Computed values

We ran LAK on r2SCAN geometries on an O atom (bonded to 2 In and 2 Zn; 2.75 Å from the defect) at an O vacancy holding two H (charge +2; as one H on metal and a hydroxyl; the missing O was bonded to 3 In and 1 Zn; nearest metals In at 2.1 Å, In at 2.1 Å, In at 2.6 Å, Zn at 2.9 Å and In at 3.2 Å) in amorphous indium-zinc oxide (2:1 In:Zn) (remark: such values missed their lab check; a learned potential made the glass) and found that its ¹⁷O quadrupole coupling C_Q (eQV_zz/h) is -1.97 MHz. We ran HSE06 on r2SCAN geometries on an O atom (bonded to 2 Ga and 1 Zn; 2.68 Å from the defect) at an O vacancy holding one H (charge +1; as H on metal; the missing O was bonded to 1 Ga and 3 Zn; nearest metals Zn at 1.6 Å, Ga at 2.3 Å, Zn at 2.5 Å, Ga at 3.0 Å and Zn at 3.2 Å) in amorphous multicomponent oxide with In, Ga and Zn cations in a mole ratio of 1:3:6 (remark: such values missed their lab check; a learned potential made the glass) and found that its ¹⁷O quadrupole coupling C_Q (eQV_zz/h) is 3.86 MHz. We ran r2SCAN on an O atom (bonded to 2 In and 1 Ga at 1.81 to 2.17 Å) in amorphous indium-gallium oxide (2:1 In:Ga) (pristine structure from quench run 5) (remark: such values missed their lab check; a learned potential made the glass) and found that its ¹⁷O quadrupole coupling C_Q (eQV_zz/h) is 3.08 MHz and its EFG tensor asymmetry is 0.84. When an O atom (bonded to 3 In and 1 Ga; 2.85 Å from the defect) at interstitial H (charge +1; as a hydroxyl; nearest metals Ga at 2.4 Å, In at 2.6 Å, In at 2.6 Å, In at 2.7 Å and In at 2.9 Å) in amorphous indium-gallium oxide (1:1 In:Ga) is calculated with LAK on r2SCAN geometries (remark: such values missed their lab check; a learned potential made the glass), the ¹⁷O quadrupole coupling C_Q (eQV_zz/h) is 2.65 MHz.